First-principles data

trigonal CoNi3Cu2 (space group P3m1) by DFT-LDA => mean density of states in a window of roughly ±0.2 eV centred on EF 1.022 states/eV per atom, spin polarization around the Fermi energy -60.84 %, highest spin magnetic moment among all atomic sites 1.601 μB
tetragonal AlB4N5 (space group I-4) by DFT (PBEsol) => average electron effective mass 0.41 mₑ
trigonal HfTi2S5Se (space group P3m1) by optPBE-vdW => atomic volume 21.6 Å3/atom
cubic Ba2ZnSeO6 (space group Fm-3m) by PET-OMat-S (machine-learned potential) => softest optical mode frequency at q = 0 (negative if unstable) 105.3 cm^-1
orthorhombic Li2Ga (space group Cmcm) by DFT (PBEsol) (remark: without LO-TO splitting) => highest optical phonon frequency at Γ 422 cm^-1
alpha-AuO2F6, at a pressure of 1 GPa by PBEsol+SOC => highest spin magnetic moment among all atomic sites 0.430 μB, largest absolute orbital contribution to an atom's magnetic moment 0.002 μB
trigonal KAgTiF6 (space group P312) by SCAN0 => calculated direct band gap 5.604 eV
rhombohedral InAlPSb (space group R3m) by SG4 => atomic volume 27.0 Å3/atom
trigonal Rh3Ag2Sb (space group P-3m1) by r2SCAN+D3(BJ)-ATM+SOC => mean density of states in a window of roughly ±0.2 eV centred on EF 0.788 states/eV per atom
InAlGe2 (space group P4/mmm), on the lattice of InAlSn2 by DFT-LDA => mean density of states in a window of roughly ±0.2 eV centred on EF 0.419 states/eV per atom, average vF 9.632 10⁵ m/s
Cu2Al3 (space group P-3m1) by r2SCAN meta-GGA => atomic volume 14.5 Å3/atom
hexagonal Zr2InN (space group P63/mmc), under biaxial strain of +2% in the (11-20) plane by HSE06 hybrid DFT => calculated band gap 0.00 eV
rhombohedral LuH2Cl (space group R-3m) by HSE06+D3(BJ) => atomic volume 13.0 Å3/atom
tetragonal Nb3NiMo4 (space group P4/mmm) by DFT (PBEsol) => atomic volume 15.5 Å3/atom
trigonal CoAuAgIn2 (space group P3m1) by HISS (remark: doubtful: the cell isn't fully relaxed) => atomic volume 20.0 Å3/atom
tetragonal Ba2CaScSb2 (space group P-4m2) by HISS => mean density of states in a window of roughly ±0.2 eV centred on EF 0.953 states/eV per atom, arithmetic mean of the Voigt and Reuss shear moduli 14.69 GPa, Hill-averaged Young's modulus 36.60 GPa, second-order elastic constant C11 63.52 GPa, second-order elastic constant C12 23.24 GPa, second-order elastic constant C13 11.87 GPa